Computed values

bare InP(110), W atom (in F5W; bonded to 5 F, and to P of the surface) of the adsorbed product of the step WF6 → WF5* + F*, coverage 0.68 per nm²
functional: HSE06 ΔSCF on r2SCAN+rVV10 geometries
remark: its lab check passed, but had no case like this; its calibration, in a metal, may not carry over; the product may have lower forms; less sure, as electrons probably drifted into a level that the hole pulls down; less sure for a transition metal in a compound
BE(W 4f7/2) relative to E_vac of the surface prior to adsorption (single-line experimental calibration): 40.79 eV

Ir_3 on H-terminated Si(100)-(2×1), one H per dimer atom, lowest-energy configuration found, surface reaction allowed
functional: rev-vdW-DF2
remark: the same calculation in r2SCAN+rVV10 missed its lab check; may include a change of the surface itself; an atom lies within the surface; it reacts with the surface, and a lower structure may well be missing
E_f/atom, referenced to the bulk metal: 1.00 eV
average binding energy per atom of the supported cluster, free-atom reference (positive = bound): 6.71 eV

aqueous oxidation of the Ge-Si bond of Ge(OH)2-Si on an edge of a ten-atom cage cut from silicon and capped with H, as on a (100) face, with Si elsewhere (a cluster model of SiGe) by HO2⁻, explicit solvation by 3 extra waters, 1 molar etchant, oxidation in more than one elementary step
functional: ωB97M-V/SMD//B3LYP-D4
remark: this method missed its lab check
electronic energy of the entrance-channel complex relative to the separated-reactant asymptote: -65.9 kJ/mol
ΔE_elec of TS1 (Si-O formation) vs. separated reactants: -42.1 kJ/mol
electronic energy of the intermediate before bond cleavage, relative to separated reactants: -72.2 kJ/mol
electronic energy of the second transition state relative to the separated reactants (Ge-O forms, Ge-Si breaks and O-O breaks): -46.0 kJ/mol
electronic energy change from the isolated reactants to the product complex: -492.7 kJ/mol

bare Rh(111), band of the antisymmetric B-F stretch of F bonded to B (one mode per cell) at the reacting site before the step F* + BF2* → BF3 (earlier: BF3 dissociates at its bond to F), 1.0 nm² cell
functional: r2SCAN+rVV10
avg. bond length (stretching bonds): 1.343 angstrom
bond-parallel Cartesian force constant k∥ between the two bonded atoms: 28.6 eV/Å²